Calculated properties

crystal, case, theory, remark, result
N2_ads → 2 N_ads on Ru(0001) (NH precoverage = 5.9 nm⁻²), cell cross-section 1.02 nm^2, rev-vdW-DF2, not checked against measurements, ΔE_rxn (species adsorbed separately) -0.73 eV
CF2* → CF* + F* on Ir(211), -, optB88-vdW//rev-vdW-DF2, not checked against measurements, ΔE_rxn (species adsorbed separately) -0.59 eV
SiO2 in a low-density amorphous state, "reaction Si-O + HF → Si-F + H-O of one molecule with one Si-O bond, one site chosen for a low-lying TS, d(Si–O) = 1.62 Å, ∠Si–O–Si = 129°, 4 O on the attacked Si, 2 Si on the leaving O", rev-vdW-DF2 on r2SCAN+rVV10 geometries, the same calculation in r2SCAN+rVV10 missed its lab check on reaction energies; the glass is a bond-switching model; the attacked bond doesn't fully break, E(product) − E(empty glass) − E(free molecule) -0.04 eV
bare W(110), "reaction Si2Cl6 → Si2Cl6* (between the inhibitors) at a full inhibitor layer of (dimethylamino)trimethylsilane (bound by SiMe3(NMe2) → SiC5H14N* + ½ H2; 2.0 per nm²), 1.48 nm² cell", optB88-vdW//r2SCAN+rVV10, "not checked against measurements; other bonds change too; the inhibitors move aside, over an unknown barrier", ΔEr for forming the adsorbed products from the non-interacting reactants -1.78 eV
clean (110) facet of Mo, "reaction HCOOH → O2CH* + H* (by O-H scission), simulation cell cross-section 1.12 nm²", rev-vdW-DF2//r2SCAN+rVV10, not checked against measurements, "ΔE, separated reactants → adsorbed products, annealed surface -2.85 eV"
Si(111) whose top-layer Si atoms each carry one H, "etch step (*Si)SiH2(OH) → *Si(OH) + SiH2(g) (SiH2 leaving), 1.15 nm^2 surface supercell", RPBE//r2SCAN+rVV10, r2SCAN+rVV10 missed its lab check on desorption; a structure isn't fully relaxed, ΔEr for forming the separated products 2.50 eV
Al(CH3)2ClI_ads → Al(CH3)2Cl_ads + I_ads on aluminum-terminated Al3Ta(110), -, rev-vdW-DF2, this method puts whole depositions too far uphill, ΔE_rxn (species adsorbed separately) -0.37 eV
reaction Me-amd* + HI* → HMe-amd* + I* on Rh(111), "HMe-amd: N,N'-dimethylacetamidine, Me-amd: N,N'-dimethylacetamidinate", rev-vdW-DF2, not checked against measurements, ΔE_rxn (species adsorbed separately) -1.98 eV
clean (111) facet of Cu, "reaction RuO4 → RuO4* (between the inhibitors) at a full inhibitor layer of aniline (bound by aniline → C6H6N* + ½ H2; 5.4 per nm²), less one molecule per cell,, simulation cell cross-section 1.48 nm²", r2SCAN+rVV10, not checked against measurements, ΔEr for forming the adsorbed products from the non-interacting reactants -3.31 eV